Calculated properties

Compound	Symmetry	Theory	Result
Co₃B	Pnma, orthorhombic	r²SCAN, with independent particles	193 nm k value of the film 1.83; Re(ñ) of the film at 193 nm 1.59
In₃Fe (111) surface	P4₂/mnm, tetragonal	r2SCAN	γ_surf 0.73 J m⁻²
AlGaCaSe₄	I4̄, tetragonal	r2SCAN	density ρ 4.04 g cm⁻³; signed distance to the hull of all other phases (positive above) 43 meV atom⁻¹; cohesion energy 3.91 eV per atom
Ti₅N₂	C2/c, monoclinic	phonons alone in r²SCAN, at 300 K	electron MFP at room temperature (r²SCAN, incl. SOC correction if any) 3.2 nm; phonon-limited electrical resistivity at room temperature (r2SCAN, including any spin-orbit correction) 86.34 uOhm cm